DFT results

According to r²SCAN + Boltzmann transport with electron-phonon scattering, AlB2-type yttrium diboride (remark: this method missed its lab check) has a phonon-limited resistivity at 295 K (along a) of 13.8 μΩ cm, a phonon-limited resistivity at 295 K (along c) of 15.2 μΩ cm, a phonon-limited resistivity at 295 K (from the conductivity's mean over directions) of 14.2 μΩ cm and an electron mean free path at 295 K, as ρλ over the phonon-limited resistivity of 8.71 nm. At the r²SCAN+rVV10 level, clean amorphous InGaZnO<sub>4</sub> with adsorbed WF<sub>6</sub> (molecularly adsorbed at 0.86 per nm²) (remark: not checked against measurements; partly dissociated, with a bond stretched by over 18%; one small patch, and a learned potential made the glass; a bond of the surface opens) shows an adsorption energy (negative if bound) of -2.56 eV. According to r2SCAN, monoclinic HfO<sub>2</sub> (hafnium oxide) in P2<sub>1</sub>/c (monoclinic baddeleyite phase, a < b < c, β = 100°, [10-1] tension, all other stress components relaxed) (remark: not checked against measurements; the functionals may not fail in the same way) has an engineering tensile strain at the peak stress of 10.4 %. At the transition-state theory on optB88-vdW//r²SCAN+rVV10 level, HfCl4 adsorbed on a full inhibitor layer of benzaldehyde (bound by benzaldehyde → C7H5O* + ½ H2; 2.5 per nm²) on bare Ru(0001) (1.57 nm² cell, gas at 10 Pa) (remark: not checked against measurements; the inhibitors move aside, over an unknown barrier; with estimated vibrations) shows a log10 of the equilibrium fractional coverage by the intact molecule, ignoring reactions (250 °C) of -2.3. At the rev-vdW-DF2 with HSE06 band edges level, a C dopant on a Se site in 2H-molybdenum diselenide in P6<sub>3</sub>/mmc (each chemical potential set to the energy per atom of the pure element) (remark: not checked against measurements) shows a formation energy with Fermi level in mid gap of 3.24 eV and a most stable charge with Fermi level in mid gap of 0.00 e. At the RPBE on r²SCAN+rVV10 geometries level, single Zr atom on freestanding pristine monolayer MoSe<sub>2</sub> in the 1H phase (remark: the same calculation in r2SCAN+rVV10 missed its lab check; a lower state that displaces an atom of the sheet isn't counted) shows a binding energy (at its deepest site, against the free atom, positive if bound) of 2.28 eV. According to r2SCAN, Be on Si's site in diamond cubic Si in Fd-3m (remark: the spin is unsure) has a unpaired electrons (charge -1) of 1, a unpaired electrons (charge -2) of 0.0 and a local moment on the Be atom (charge -1, in its PAW sphere) of 0.06 μB. At the transition-state theory on RPBE//r²SCAN+rVV10 level, the ligand transfer Cl* + HCOOH → HCOO* + HCl, which hands HCOO to a top Mg atom (originally bonded to 5 Cl) on MgCl2(10-14) (1.56 nm² cell) (remark: r2SCAN+rVV10 missed its lab check on barriers; a lower path may exist; the products lie above the transition state) shows a log10 of the rate of crossing the barrier in s⁻¹ (from the gas at 1 Torr, per free site, 150 °C) of -3.2, a log10 of the rate of crossing the barrier in s⁻¹ (from the gas at 1 Torr, per free site, 250 °C) of -2.4, a log10 of the rate of crossing the barrier in s⁻¹ (from the gas at 1 Torr, per free site, 350 °C) of -1.8, a log10 of the rate constant of crossing the barrier in s⁻¹ (from the adsorbed state, 150 °C) of 3.1, a log10 of the rate constant of crossing the barrier in s⁻¹ (from the adsorbed state, 250 °C) of 4.9 and a log10 of the rate constant of crossing the barrier in s⁻¹ (from the adsorbed state, 350 °C) of 6.2.